With Boltzmann equation in r2SCAN+rVV10, we obtain for HgP2 (P6_3/mmc, hexagonal) a mean phonon Γ/ω (r2SCAN+vdW, 300 K) of 19.5 %.
Calculations on the (110) surface of CsBrF4 (Immm) with r2SCAN+rVV10 yield a surface energy of 0.28 J/m^2.